First-principles data

We ran PBEsol+D3 on a Ga_Zn center in Mg3 O5 Zn2 in Immm (1 in 10) (remark: doubtful: it includes the strain energy of another functional's geometry) and found that its substitutional energy is 1.0 eV.
When Ba2 O9 Pb1 Ti3 in P3m1 is calculated with PBE (remark: doubtful: the cell and its end members may not have kept one structure), the E_mix (ref. BaTiO3 and PbTiO3, both R3m) is 2.728 meV per atom.
We ran PBEsol on TiTa2Nb2N5 in C2/m and found that its average volume per atom is 10 Å³ per atom.
We ran PBEsol on a V_H⁰ center in γ-MgH2 (24-atom cell, H-rich) (remark: doubtful: it includes the strain energy of another functional's geometry) and found that its defect formation enthalpy ΔHf is 1.6 eV.
We ran optB88-vdW on the (010) surface of orthorhombic BaI2 in Pnma (5.4 Å film) and found that its ionisation energy is 6.7 eV.
When a freestanding sheet of Mo4 S3 Te5 in Pm (2 layers) is calculated with PBE+D3(BJ), the cleavage energy is 0.5 J/m2.
We ran HSE06@PBE on the (110) surface of cubic K2SiF6 in Fm-3m (8.8 Å film) and found that its ionisation energy is 10.1 eV.
We ran PBEsol on Al1 Co1 Ni1 Ru1 in F-43m and found that its average volume per atom is 12 Å³ per atom.
We ran PBEsol on the (001) surface of rock-salt KCl in Fm-3m (9.4 Å film) (remark: doubtful) and found that its closest atom–atom distance is 3.089 Å.
When α-cristobalite GeO2(001) in P41212 (7.3 Å film) is calculated with HSE06@PBE, the calculated band-gap energy is 3.7 eV. Experimentally, bulk GeO2 (rutile, P42/mnm) has a band gap of 4.68 eV.
We ran PBEsol on β-NaFeO2-type MgSiN2(100) (10.6 Å film) and found that its mean nearest-neighbour (NN) spacing is 1.782 Å, its slab thickness between the outermost nuclei is 9.001 Å and its closest atom–atom distance is 1.646 Å.
When FeB-type TiSi(100) in Pnma (6.5 Å film) is calculated with LDA (remark: doubtful: it includes the strain energy of another functional's geometry), the specific surface energy is 2.6 J/m2.
We ran HSE06@PBE on 8H-ZnS in P63mc and found that its calculated largest eigenvalue gap in the neighborhood of the Fermi level is 3.426 eV and its calculated E_gap (HOMO-LUMO) is 3.426 eV. Experiment gives it a band gap of 3.83 eV (8H).
We ran PBE on Ge1 Hf1 N4 Si1 in I212121 and found that its calculated band-gap energy is 2.6 eV.
We ran rev-vdW-DF2 on a Zn_Li center in CuAu-type LiBi (6.25% Zn) (remark: doubtful: differences from other cells or methods may come from unequal k-meshes, smearings or other settings) and found that its electronic density of states near the Fermi level (within about 0.4 eV) is 0.347 states/eV per atom.
We ran r²SCAN+D3(BJ) on a (110) film of CdSe (about 9 Å thick, with Te for the outermost Se) and found that its calculated band-gap energy is 1.6 eV.